HISS gives Ga_Si near the SiO2/Al0.25Ga0.75N polar-face interfaces (a-SiO2, 6.0 Å from interface 1 on metal-polar Al0.25Ga0.75N(0001), site with 4 O neighbours) (remark: one site in one model; shallow levels aren't counted; includes a wider rearrangement of the stack) a stable defect charge at EF − EV = 0, with EV that of Al0.25Ga0.75N of 1 e and a stable charge state at the CBM of Al0.25Ga0.75N of -1 e. HISS predicts that O on N's site with added H near the interface of Al2O3 on Al0.25Ga0.75N(0001) (3.6 Å deep in Al0.25Ga0.75N, interface 1, Ga-face (0001) Al0.25Ga0.75N/Al2O3) (remark: one site in one model; shallow levels aren't counted) has a stable defect charge at EF − EV = 0, with EV that of Al0.25Ga0.75N of 2 e and a stable charge state at the CBM of Al0.25Ga0.75N of 0.00 e.